Calculated properties

rSCAN predicts that rock salt CoN (remark: doubtful: it includes the strain energy of another functional's geometry) has an energy difference ΔE with respect to the zincblende phase of 219.2 meV/atom.